Calculations on AuNi₂La₂ [Cmmm] with PBEsol yield a formation enthalpy of -0.5 eV/atom.
Calculations on Al₂B₂N₃Sb [R3m] with r²SCAN+rVV10 yield a mean density of states in a window of roughly ±0.4 eV centred on E_F of 0.093 states/eV per atom.